formula, symmetry, case, theory, remark, result, experiment
OsOCl2, Immm, "two-dimensional structure, 3 layers", rVV10, -, "near-Fermi-level density of states (DOS, window half-width ≈ 0.2 eV) 0.234 states/eV per atom", -
W2SeTe3, Pmc21, "two-dimensional structure, 3 layers", rVV10, doubtful, electron affinity 3.69 eV, -
In4NP3, Pmm2, "neutral N vacancy defect, 32-atom cell, from the pure elements", LDA, -, defect formation energy 1.50 eV, -
α-dibismuth triselenide, -, "Te replacing Se (6-fold site), 1 in 21", r2SCAN+D3(BJ), -, length of lattice vector a 4.156 Å; cell length c 29.36 Å; avg. dopant–NN distance (6 neighbors) 3.169 Å; lattice volume change on a per-atom basis 0.884 %, -
Ti2Ga3, P4/m, "(110) surface, 8.8 Å film", HSE06, doubtful: it includes the strain energy of another functional's geometry, surface formation energy 2.20 J m⁻², -
trilead tetraoxide, P42/mbc, "Cr replacing Pb (6-fold site), 1 in 12", HSE06, doubtful, theoretical largest Eg near the Fermi energy 1.456 eV, undoped Pb3O4 (P42/mbc): band gap = 2.1 eV (diffuse reflectance spectroscopy)
Cs2NaVCl6, Fm-3m, -, r2SCAN, -, "near-Fermi-level density of states (DOS, window half-width ≈ 0.4 eV) 0.413 states/eV per atom; electron spin polarization in an energy window around EF 100 %; maximum local spin moment 1.872 μB", -
Ba3Zn2Ge4, C2/m, "(110) surface, 8.2 Å film", r2SCAN+rVV10, -, work function φ 2.99 eV, -
(11-20)-oriented Na2TiTeO6 surface, R-3, 8.1 Å film, LDA, -, electron affinity 4.96 eV, -
Co3Si, I4/mcm, "(101) surface, 8.0 Å film", r2SCAN, doubtful, surface formation energy 1.70 J m⁻², -
CaSc2Pd2, P4/mbm, "neutral interstitial H atom, 30-atom cell, from the pure elements", HSE06, doubtful: it includes the strain energy of another functional's geometry, defect formation energy -0.62 eV, -
(110)-oriented WTi3Mo2C6 surface, C2/m, 8.6 Å film, vdW-DF2, doubtful: it includes the strain energy of another functional's geometry, surface formation energy 1.76 J m⁻², -
Ca4Ag16Bi3Sb, P-43m, -, HSE06, -, formation energy referenced to the F-43m phases of CaAg4Bi and CaAg4Sb -1.105 meV per atom, -
MgRuGa, -, "(110) slab, about 14 Å thick, with In for the outermost Ga", HSE06, -, theoretical bandgap energy 0.00 eV, -
RhCu5, P4/mmm, -, PET-OMat-S (machine-learned potential), -, volume per atom 12.3 Å^3/atom, -
(100)-oriented NpOS surface, P4/nmm, 9.4 Å film, r2SCAN, doubtful: it includes the strain energy of another functional's geometry, surface formation energy 0.72 J m⁻², -
(100)-oriented BaAg2SnS2Se2 surface, C2, 12.3 Å film, PBEsol, -, surface formation energy 0.28 J m⁻², -
α-nickel(II) molybdate, -, "Co replacing Mo (site 2 of 2), 1 in 4", HSE12, -, theoretical largest Eg near the Fermi energy 1.962 eV; theoretical gap between the highest occupied and lowest unoccupied levels 1.962 eV; cell spin magnetic moment 11 μB; maximum local spin moment 2.074 μB, "undoped NiMoO4 (C2/m): optical gap = 2.81 eV (powder, UV-Vis diffuse reflectance)"
TaW5Mo6, Immm, -, PBEsol, -, K0 293 GPa, -
Sr2TiPbO6, P21/c, "F replacing O (site 2 of 3), 1 in 24", r2SCAN, -, length of lattice vector a 5.746 Å; b-axis length 5.785 Å; cell length c 9.924 Å; avg. dopant–NN distance (2 neighbors) 2.234 Å; lattice volume change on a per-atom basis 1.755 %, -
(11-20)-oriented Pb2CdSnSe4 surface, R3m, 8.4 Å film, HSE12, -, valence band maximum below the vacuum level 5.17 eV, -
CaMgF4, I41md, -, GAM, -, arithmetic mean of the Voigt and Reuss shear moduli 26.17 GPa; Hill-averaged Young's modulus 70.23 GPa; formation energy referenced to the P42/mnm phases of MgF2 and CaF2 34.85 meV per atom; Voigt-Reuss-Hill Poisson ratio ν_VRH 0.342; polycrystalline longitudinal elastic wave velocity vl 6.214 km s⁻¹; isotropic aggregate VS 3.048 km s⁻¹, -
LaPtAs, P63/mmc, "neutral Pt-on-As antisite defect, 36-atom cell, from the pure elements", r2SCAN+rVV10, -, defect formation energy 1.42 eV, -
(110)-oriented VPd surface, Pnma, 9.8 Å film, r2SCAN, "doubtful: the cells may be in different spin or electronic states, so their differences needn't come from the stated change", "near-Fermi-level density of states (DOS, window half-width ≈ 0.2 eV) 0.827 states/eV per atom", -
K2NiCl5, I4mm, -, optPBE-vdW, -, formation enthalpy -1.47 eV/atom, -
MgCuVO4, Cmcm, "Cl substituting for O (4-fold site), 1 in 16", HSE06, -, length of lattice vector a 5.847 Å; b-axis length 8.711 Å; cell length c 6.364 Å; average distance from the dopant atom to the nearest neighboring atom 2.280 Å; lattice volume change on a per-atom basis 4.477 %, -
(001)-oriented MgV4S8 surface, F-43m, 9.7 Å film, r2SCAN, -, total magnetic moment per atom 0.46 μB per atom, -
B2 cobalt monosilicide, -, "Nb replacing Co, 1 in 16", PBEsol, -, "near-Fermi-level density of states (DOS, window half-width ≈ 0.4 eV) 0.617 states/eV per atom; electron spin polarization in an energy window around EF -23.23 %; cell spin magnetic moment 7.366 μB; maximum local spin moment 0.711 μB", -
AgSO4, I-4, "(100) surface, 8.8 Å film", HSE06, -, work function φ 7.92 eV, -
Sn4Si4C3Ge5, P1, "Ga replacing Si (site 1 of 4), 1 in 8", optPBE-vdW, -, "near-Fermi-level density of states (DOS, window half-width ≈ 0.4 eV) 0.104 states/eV per atom", -
(100)-oriented Co2Cu5 surface, Immm, 3.7 Å film, LDA, -, work function φ 4.49 eV, -
Cd2SeTe, P4/nmm, "Ga replacing Cd (next to 1 Se and 5 Te), 25% Ga", rev-vdW-DF2, -, "near-Fermi-level density of states (DOS, window half-width ≈ 0.4 eV) 0.216 states/eV per atom", -